First-principles data

PBE+D3(BJ) predicts that a 2D sheet of BiSb₅Te₉ in Cm, #8 (N = 2 layers) has a cleavage energy of 0.46 J m⁻². PBE+D3(BJ) predicts that the point defect Sn(As) in AlAsBN in Cm, #8 (with 11.1% tin and -1.5% equibiaxial strain parallel to (101̄0) in the ordered crystal's frame) has a calculated energy separation between the highest filled and lowest empty states of 0.000 eV. PBEsol gives CaGeSi(112̄0) surface in R3m, #160 (t_film = 9.7 Å) a specific surface energy of 0.96 J m⁻². PBE predicts that a (001) slab of LuNbO₄ (lutetium niobium oxide) in P2₁, #4 (t_film = 16.0 Å) has an ionization energy of 3.83 eV. HSE06@PBE gives a 2D sheet of GaS (gallium sulfide) a calculated width of the largest electronic gap close to EF of 3.234 eV and a calculated energy separation between the highest filled and lowest empty states of 3.234 eV. optB88-vdW predicts that a 2D sheet of 3R-MoS₂ (N = 2 layers) has a cleavage energy of 0.47 J m⁻². LDA predicts that a 2D sheet of BiSb₃Te₆ in Pm, #6 (N = 2 layers) has a cleavage energy of 0.30 J m⁻². PBE+D3(BJ) gives a sheet of PtS2 in P-3m1 (3 layers) an electron affinity χ of 4.87 eV. r2SCAN+D3(BJ)-ATM predicts that the neutral point defect V(Al) (site 2 of 2) in Al₂TaNbO₈ (aluminum tantalum niobium oxide) in Pnc2, #30 (48-atom supercell, referenced to the pure elements) (remark: doubtful: it includes the strain energy of another functional's geometry) has a formation energy E_f of 12.93 eV. PBEsol+D3(BJ) gives MgZnO2 in P-4m2 a calculated band-gap energy of 2.01 eV. When Mg0.5Zn0.5O (alloy) is measured, the band gap is 4.5 eV (film). MACE-MPA-0 (machine-learned potential) predicts that the neutral point defect Se(S) in SSeZn₂ in P4̄m2, #115 (32-atom supercell at -0.8% equibiaxial strain parallel to (001), pure elements as reservoirs) has a formation energy E_f of 0.23 eV. PBEsol predicts that TiNb₂C₃ (titanium niobium carbide) in Immm, #71 has a V/N of 10.7 Å^3/atom.